Calculated properties

formula, space group, functional, mean interband contribution to Im ε between 800 and 2500 nm, ⟨σ_abs⟩/V over the 700–1350 nm band for a small sphere in H₂O [μm² per μm³], ⟨σ_abs⟩/V over the 400–700 nm band for a small sphere in H₂O [μm² per μm³]
K5O, Pmmn, r²SCAN, 3.9, 62.3, 20.8
Ti3Ta3N7, R3, r²SCAN, 58.0, 3.0, 31.7
LaPtAl3, "I4mm, tetragonal", r²SCAN, 37.1, 5.4, 17.9
Cd2In3, "I-43d, cubic", r²SCAN, 86.3, 1.3, 7.3
NbMo2Al, "Cmmm, orthorhombic", r²SCAN, 66.8, 3.0, 10.0
InSb4Te7, "P-3m1, trigonal", r2SCAN+rVV10, 36.5, 2.3, 7.4